First-principles data

[r2SCAN meta-GGA] P2 Ti1 Y1 [R-3m, no. 166]: density of states N(E) averaged over approximately EF ± 0.2 eV = 0.538 states/eV per atom, mean magnitude of the group velocity on the Fermi surface = 4.229 10⁵ m/s, Drude ħω_p (rms average over x, y and z) = 4.225 eV, free-carrier plasma energy in the ab plane = 4.125 eV, c-axis Drude plasma frequency = 4.420 eV, (ρλ)_avg over directions = 13.88 10⁻¹⁶ Ω m²
[HSEsol] Ca2 Ni2 Zn1 [Immm, no. 71], (100)-plane biaxial strain: +0.8%: density of states N(E) averaged over approximately EF ± 0.2 eV = 0.373 states/eV per atom, strain energy = 0.512 meV atom⁻¹, mean biaxial stress (tension positive) = 0.647 GPa
[MS1] L11 PtCu [R-3m], +4.5% biaxial strain in the (11-20) plane: density of states N(E) averaged over approximately EF ± 0.2 eV = 0.448 states/eV per atom, mean magnitude of the group velocity on the Fermi surface = 7.358 10⁵ m/s, strain energy = 60.31 meV atom⁻¹, mean biaxial stress (tension positive) = 16.34 GPa
[DFT (PBEsol)] Co1 Fe2 [Cmmm, no. 65]: density of states N(E) averaged over approximately EF ± 0.2 eV = 0.459 states/eV per atom, spin polarization P close to the Fermi level = -13.14 %, largest local spin magnetic moment μ_spin = 2.694 μB
[SCAN+rVV10] Pb1 Si1 Sn1 Sr2 [Pm, no. 6], ε_biax = +2.4% in the (010) plane, all other strains zero: density of states N(E) averaged over approximately EF ± 0.2 eV = 0.443 states/eV per atom
[DFT (PBEsol)] Al1 Au1 Zr1 [P63mc, no. 186]: density of states N(E) averaged over approximately EF ± 0.2 eV = 0.307 states/eV per atom, G_Hill = 73.13 GPa, polycrystalline Young's modulus (Hill) = 184.7 GPa, elastic tensor component C11 = 245.3 GPa, elastic tensor component C12 = 103.4 GPa, elastic tensor component C13 = 79.96 GPa
[r2SCAN+SOC] Mo1 N1 Ti1 [Imma, no. 74]: density of states N(E) averaged over approximately EF ± 0.2 eV = 0.583 states/eV per atom
[DFT (PBEsol)] Al2 Ba1 Pt2 [I4/mmm, no. 139], using the BaPt2Zn2 cell parameters: density of states N(E) averaged over approximately EF ± 0.2 eV = 0.539 states/eV per atom, Drude ħω_p (rms average over x, y and z) = 5.330 eV, free-carrier plasma energy in the ab plane = 5.776 eV, c-axis Drude plasma frequency = 4.301 eV, (ρλ)_avg over directions = 11.71 10⁻¹⁶ Ω m², ρλ perpendicular to the c-axis = 9.914 10⁻¹⁶ Ω m²
[r2SCAN meta-GGA] BaAs3 [C2/m]: density of states N(E) averaged over approximately EF ± 0.2 eV = 0.054 states/eV per atom
[r2SCAN meta-GGA] Nb5 Ru1 [P4/mmm, no. 123]: density of states N(E) averaged over approximately EF ± 0.2 eV = 0.766 states/eV per atom
[WC] Cu1 Mo1 Nb1 Ti1 [F-43m, no. 216], (001)-plane biaxial strain: +1%: density of states N(E) averaged over approximately EF ± 0.2 eV = 1.005 states/eV per atom, mean magnitude of the group velocity on the Fermi surface = 3.311 10⁵ m/s
[r2SCAN meta-GGA] Co2 Si2 Y1 [I4/mmm, no. 139]: density of states N(E) averaged over approximately EF ± 0.2 eV = 0.456 states/eV per atom